DFT results

According to r²SCAN, O_i at the a-SiO2/a-InGaZnO4 interface (model no. 2) (4.0 Å into the amorphous InGaZnO4 from interface 2, bonded to 2 In + 1 Zn at charge +1, bonded to 2 In + 1 Zn at charge -2) (remark: one site in one model; the glass itself may hold the carrier; the defect moves or rebonds away from this site; not converged with the cell's size; the same calculation in HSE06 missed its lab check) has a transition level above valence band of amorphous InGaZnO4 (0/-2) of 0.96 eV.
At the HSE06 level, O interstitial near the amorphous Al2O3/amorphous InGaZnO4 interface (0.5 Å into the amorphous InGaZnO4 from interface 2, bonded to 1 O + 1 Zn at charge +2, bonded to 1 Al + 2 In + 1 Zn at charge -2) (remark: one site in one model; a metastable level; includes a wider rearrangement of the stack; not converged with the cell's size; its depth differs with its charge; this method missed its lab check) shows a transition level above valence band of amorphous InGaZnO4 (-1/-2) of 1.11 eV, a transition level below conduction band of amorphous InGaZnO4 (-1/-2) of 1.52 eV, a transition level above valence band of amorphous Al2O3 (-1/-2) of 0.98 eV and a transition level below conduction band of amorphous Al2O3 (-1/-2) of 4.46 eV.
At the TASK level, V_O with added H near the a-HfO2/a-InGaZnO4 interface (6.3 Å into the amorphous InGaZnO4 from interface 1) (remark: one site in one model; a metastable level in HSE06; the glass itself may hold the carrier; the passivant doesn't stay bonded at the defect; includes a wider rearrangement of the stack; its depth differs with its charge; the same calculation in HSE06 missed its lab check) shows a transition level above valence band of amorphous InGaZnO4 (+3/+2) of 2.38 eV and a transition level above valence band of amorphous InGaZnO4 (+2/+1) of 0.95 eV.